Simulation summary

compound; space group; system; method; remark; result
the reaction chain-C6* → CCCCC* + C* on Al-terminated RuAl(100); -; chain-C6: a chain of bare carbon atoms; rev-vdW-DF2; this method missed its lab check; E_a from the adsorbed reactant 1.64 eV
gas-phase reaction TiI3 → TiI2 + I; -; -; a collision-limit estimate on ωB97M(2)//PBE0-D3(BJ) with Lindemann falloff; not checked against measurements; log10(k_max / s⁻¹) at 300 °C in 100 Pa N2, with k_max an upper bound on the rate constant -12.5
bare amorphous InGaZnO4; -; "F atom (in ClF2; bonded to Cl) of reacted ClF3 (split into ClF2 (on In and O) and F (on Zn)), coverage 0.86 per nm²"; r2SCAN ΔSCF on r2SCAN+rVV10 geometries; "not checked against measurements; one small patch, and a learned potential made the glass; other products may be lower"; initial-state part of the F 1s shift (relative to F bonded to Cl in gaseous ClF3, the mean over its unlike such atoms) 0.92 eV
CH2C(CH2)NH2(ads) → CH2C(CH2)NH(ads) + H(ads) on Al-terminated θ-phase CuAl2(001); -; -; RPBE//rev-vdW-DF2; "not checked against measurements; the surface itself rearranges"; energy of reaction with all species adsorbed separately -0.46 eV
surface-fluorinated beta-Ga2O3(010) with a rearranged structure and terminal and bridging F, after adsorption of 1.5 × 10¹⁴ HF molecules/cm²; -; A = 1.37 nm² per surface cell; rev-vdW-DF2//r2SCAN+rVV10; a rebuilt layer, which a real surface needn't reach; surface-modification-induced change in vacuum level relative to the electrostatic potential at the slab center -0.23 eV
In4K; I4/mmm; r²SCAN geometry; r2SCAN + SOC + Boltzmann transport with a constant relaxation time; "the same calculation in r2SCAN missed its lab check on Hall coefficients for a constant mean free path; the mean Hall coefficient's sign depends on the scattering that is assumed; so anisotropic that a polycrystal's value can lie far from the mean"; "ordinary low-field Hall coefficient R_H for B ∥ a at 295 K (negative for electrons) -0.536 ×10⁻¹⁰ m³/C; low-field ordinary Hall coeff. (295 K, B ∥ c, n-type negative) 0.965 ×10⁻¹⁰ m³/C; direction-averaged initial slope dρ_H/dB of the ordinary Hall resistivity at 295 K (negative if electron-like) -0.036 ×10⁻¹⁰ m³/C"
bixbyite In2O3; Ia-3; As on O's site, in its lowest form at each charge; HSE; not checked against measurements; "change in defect formation energy at -1.5% volumetric strain under hydrostatic deformation, charge state +1, Fermi level at the VBM 294 meV; change in defect formation energy at +1.5% volumetric strain under hydrostatic deformation, charge state +1, Fermi level at the VBM -290 meV; ΔE_f at -2% biaxial strain in the (001) plane, lowest-energy defect orientation, q = +1, E_F = E_VBM 54 meV; ΔE_f at +2% biaxial strain in the (001) plane, lowest-energy defect orientation, q = +1, E_F = E_VBM -582 meV; change in defect formation energy at -1% strain under uniaxial stress along [110] for charge state +1, most favorable orientation, Fermi level at the VBM -27 meV; change in defect formation energy at +1% strain under uniaxial stress along [110] for charge state +1, most favorable orientation, Fermi level at the VBM -148 meV"
reaction Rh(hfac)(CO)* → Rh(hfac)* + CO* on Rh(111); -; hfac: hexafluoroacetylacetonate; rev-vdW-DF2; -; "d(Rh–O) at the transition state for the bond being cleaved 2.78 Å; imaginary frequency of the transition state (magnitude, rigid slab) 80 1/cm; net Bader charge of the adsorbate at the transition state -0.77 e; ZPE difference between transition state and initial state -0.04 eV"
SiH3N(CH3)2 adsorbed on Si-terminated NbSi2(10-12); -; -; detailed balance with unit sticking on optB88-vdW//rev-vdW-DF2; "the same calculation in rev-vdW-DF2 missed its lab check on binding energies; some starts fell apart, so it may be short-lived"; "log₁₀ of the desorption rate coefficient in s⁻¹ at 200 °C 3.3; log₁₀ of the desorption rate coefficient in s⁻¹ at 300 °C 6.0; log₁₀ of the desorption rate coefficient in s⁻¹ at 400 °C 7.9"
a-HfO2 (6.7 OH/nm²); -; "HfI4 adsorbed on a full inhibitor layer of acetic acid (bound by AcOH + OH* → C2H3O2* + H2O; 6.7 per nm²), slab cell with a surface area of 1.19 nm²"; r2SCAN+rVV10; "not checked against measurements; one patch of a glass that a learned potential made"; E_ads of the molecule (negative = bound) -1.68 eV
amorphous Ga-Zn oxide (Ga:Zn = 5:1); -; "Zn atom (bonded to 4 O; 2.84 Å from the defect) at interstitial H (charge +1; as a hydroxyl; nearest metals Zn at 2.4 Å, Ga at 2.6 Å, Ga at 2.6 Å, Zn at 2.8 Å and Zn at 2.8 Å)"; r²SCAN; "not checked against measurements; a learned potential made the glass; without the cell's charged background, about 0.2 eV higher per unit of positive charge; with the core hole its sign may differ"; "Zn 1s BE shift (initial state only) vs. mean Zn BE of the defect-free film -0.28 eV; ΔE_B(Zn 1s, initial state) with respect to the same site in the defect-free cell 0.21 eV"
the aqueous conversion of [VCl5(H2O)] (octahedral, singlet) to [VCl5] (trigonal bipyramidal, singlet); -; balanced by liquid water; ωB97M-V/SMD//B3LYP-D4 with no outer waters; not checked against measurements; change in standard Gibbs free energy at 25 °C 14.8 kJ mol⁻¹
methylated amorphous SiO2 (a model of SiOCH), with 2.8 Si-CH3 and 1.4 OH per nm²; -; reaction OH* + toluidine → C7H8N* + H2O (toluidine = p-toluidine), 1.45 nm² cell; rev-vdW-DF2//r2SCAN+rVV10; "not checked against measurements; one patch of a glass that a learned potential made; the slab may have a lower form"; "reaction energy with the products still adsorbed, referenced to the separated reactants -0.12 eV; overall reaction energy, separated reactants to separated products 0.18 eV; energy required to desorb the gaseous product 0.30 eV"
aqueous [Ni(S2O3)(H2O)5]; -; "octahedral, triplet, ligand bound by 1 S; ligand, in any protonation state: thiosulfate"; ωB97M-V/SMD//B3LYP-D4 with no outer waters; -; "Wiberg bond index between Ni and the ligand S atom 0.32; smallest Wiberg bond order among the Ni–OH2 bonds 0.14; highest Wiberg bond index (WBI) between Ni and a coordinated water molecule 0.17"
the second intermediate in the aqueous cleavage of the Ge-Sn bond of GeH2(OH)-SnH3 (a cluster model of GeSn) by HF; -; "3 further explicit waters, etchant at 1 mol/L, associative path; at this point: with the bond broken and a new group on the center"; B3LYP-D4/C-PCM; -; "internuclear distance of the scissile Ge–Sn bond to the leaving group 5.121 Å; length of the new Ge-F bond 1.811 Å; angle between the newly formed bond and the leaving-group bond 87 °"
gaseous SiHFClBr; -; name: bromochlorofluorosilane; ωB97M-V without VV10//ωB97X-D3(BJ); -; "electric dipole moment 1.00 D; orientationally averaged static electronic polarizability 8.78 Å3"
dissociation of adsorbed SiCl2F into adsorbed SiClF and Cl on the Ni/Si-terminated NiSi(111) surface; -; -; harmonic transition-state theory on rev-vdW-DF2; this method missed its lab check on barriers; "log10 of the forward rate constant in s⁻¹ at 200 °C 10.6; log10 of the forward rate constant in s⁻¹ at 300 °C 10.9; log10 of the forward rate constant in s⁻¹ at 400 °C 11.2; log10(k_rev/s⁻¹) at 300 °C, per site at unit coverages 6.0"
polar orthorhombic (space group No. 29) Hf0.5Zr0.5O2 co-substituted with Y (3.12% of cation sites) and Ga (3.12% of cation sites) plus compensating O-site vacancies (1.56% of O sites); -; 0 GPa, Hf15Zr15YGaO63 quasirandom supercell, single configuration, single domain, 1-axis on the long axis, 3-axis on the polarization vector as defined from cubic fluorite; LDA; not checked against measurements; "piezoelectric coefficient e33 -1.29 C/m2; piezoelectric coefficient e31 -0.66 C/m2; piezoelectric coefficient e32 -1.32 C/m2; piezoelectric coefficient e15 -0.03 C/m2; piezoelectric coefficient e24 0.84 C/m2"
Si(100)-(2×1), with one H on each dimer atom; -; "etch step (*O)2(*SiH)SiF + HF(g) + H2O(g) → (*O)2SiF2 + *SiH2 + H2O(g) (HF breaking the Si-Si dimer bond, with H2O as the proton's relay; O inserted in two of its back bonds), 1.18 nm² cell"; HSE06-D3(BJ)//r2SCAN+rVV10; r2SCAN+rVV10 missed its lab check on barriers; "activation barrier relative to the adsorbed state 1.21 eV; apparent activation barrier relative to the separated reactants 0.48 eV; activation energy of the reverse reaction, measured from the adsorbed products 2.45 eV"
gaseous SiHMe2; -; name: hydridodimethylsilicon; PBE0-D3(BJ)//ωB97X-D3(BJ); this method's mean absolute error is over its lab check's limit; adiabatic electron affinity 0.81 eV
a single W adatom on Ru(0001); -; -; RPBE; the same calculation in r2SCAN+rVV10 missed its lab check on metal adatoms; ΔE_ads from the free atom (negative = exothermic) -6.315 eV
otherwise H-covered Si(001)-2×1, with its top three layers of Ge; -; reaction Cl* + H* → HCl(g) (recombinative desorption) at neighbouring atoms of two dimers in one row (Ge-Cl and Ge-H), lateral cell area of 2.36 nm²; transition-state theory on r2SCAN+rVV10; "this method missed its lab check on barriers; the saddle may be that of another motion"; "log10 of the rate coefficient for crossing the barrier, in s⁻¹, at 400 °C -3.4; log10 of the rate coefficient for crossing the barrier, in s⁻¹, at 600 °C 0.9; log10 of the rate coefficient for crossing the barrier, in s⁻¹, at 800 °C 3.5; log10 of the rate coefficient for crossing the barrier, in s⁻¹, at 1000 °C 5.3"
Zr5Rh2In4; Pbam; r2SCAN structure, axes c < a < b; PBEsol + Boltzmann transport with a constant relaxation time; "the same calculation in r2SCAN missed its lab check on Hall coefficients for a constant mean free path; so anisotropic that a polycrystal's value can lie far from the mean"; "ordinary low-field Hall coefficient R_H for B ∥ a at 295 K (negative for electrons) -10.5 ×10⁻¹⁰ m³/C; ordinary Hall coefficient for B ∥ b and ω_cτ ≪ 1 at 295 K (R_H < 0 for electrons) -4.21 ×10⁻¹⁰ m³/C; low-field ordinary Hall coeff. (295 K, B ∥ c, n-type negative) -41.0 ×10⁻¹⁰ m³/C; direction-averaged initial slope dρ_H/dB of the ordinary Hall resistivity at 295 K (negative if electron-like) -18.5 ×10⁻¹⁰ m³/C"
surface reaction cyclo[CH(O)CHCHCHCH](ads) → cyclo[CCHCH(O)CHCH](ads) + H(ads) on Ir(211); -; -; harmonic transition-state theory on optB88-vdW//rev-vdW-DF2; the same calculation in rev-vdW-DF2 missed its lab check on barriers; "log10 of the forward rate constant in s⁻¹ at 200 °C 3.5; log10 of the forward rate constant in s⁻¹ at 300 °C 5.2; log10 of the forward rate constant in s⁻¹ at 400 °C 6.4; log10(k_rev/s⁻¹) at 300 °C, per site at unit coverages 8.0"
gaseous MoF5; -; 10 Pa diluted in 100 Pa N2; unimolecular rate theory on CCSD(T)//PBE0-D3(BJ); "the same calculation in ωB97M-V missed its lab check on main-group rates; faster routes may be missing"; "log10(k_max / s⁻¹) for total one-step unimolecular decomposition at 100 °C, with k_max an upper bound -38.9; log10(k_max / s⁻¹) for total one-step unimolecular decomposition at 200 °C, with k_max an upper bound -25.3; log10(k_max / s⁻¹) for total one-step unimolecular decomposition at 300 °C, with k_max an upper bound -17.9; log10(k_max / s⁻¹) for total one-step unimolecular decomposition at 400 °C, with k_max an upper bound -12.8"
a shorted capacitor of polar (Pca21) HfO2 (001) between Co-ended CoSi2(001) electrodes; -; 8 cation planes thick, fluorite-type CoSi2 strained to fit the film, abrupt single-domain model, polarization counted from cubic fluorite, planes counted from the interface that the polarization points away from; r2SCAN+rVV10; "not checked against measurements; the electrode is strained by up to 5.6%"; "average atoms-in-molecules (AIM) charge per cation in cation layer 7 2.66 e; average atoms-in-molecules (AIM) charge per cation in cation layer 8 2.41 e"
SnS-structured monolayer GeS; -; ε_biaxial = -2%, optimised from a polar initial guess; LDA; not checked against measurements; "armchair 2D stress σ_ac (positive = tensile) -1.45 N/m; σ_2D along the zigzag direction (tensile > 0) -2.05 N/m"
amorphous In-Ga-Zn oxide (In:Ga:Zn = 5:1:6); -; "O atom (bonded to 1 In and 3 Zn; 4.00 Å from the defect) at interstitial H (charge -1; as a hydroxyl; nearest metals In at 2.5 Å, In at 2.6 Å, Zn at 2.6 Å, Zn at 2.7 Å and In at 2.9 Å)"; HSE06 on r2SCAN geometries; "such values missed their lab check; a learned potential made the glass; it may ionize in a larger cell; metals trap two of the electrons, and in HSE06 such forms are almost never as stable as charge +1; includes a lasting rearrangement of the glass"; C_Q(¹⁷O) -2.62 MHz
the gas-phase reaction HfCp2Me2 + HF → HfCp2MeF + CH4; -; -; CCSD(T)//PBE0-D3(BJ); "not checked against measurements; the reactants first form a complex; the barrier from the reactants' complex may be much higher"; one-step activation enthalpy at 298 K relative to the separated reactants 5.1 kJ mol⁻¹
electron-induced heterolytic cleavage GeHFCl2 → GeFCl2⁺ + H⁻ in the gas phase; -; -; ωB97M-V//ωB97X-D3(BJ); not checked against measurements; E_th (thermochemical, 0 K) 11.49 eV
O vacancy in the vicinity of the a-InGaZnO4/a-Al2O3 interface; -; 2.0 Å into the amorphous Al2O3 from interface 1, total charge +1, reaction: H in the O vacancy → the vacancy + H on a nearby anion; HSE06 + transition-state theory with a kT/h prefactor; "one path at one site in one model; not checked against measurements"; "base-10 logarithm of the zero-point-corrected forward rate in s⁻¹ at 125 °C -14.6; base-10 logarithm of the zero-point-corrected forward rate in s⁻¹ at 400 °C -3.1"
single Rh adatom on uncoated GaAs(110); -; -; r2SCAN+rVV10; "this method missed its lab check on metal adatoms; it lies within the top layers, so is no ordinary adatom"; ΔE_ads from the free atom (negative = exothermic) -4.508 eV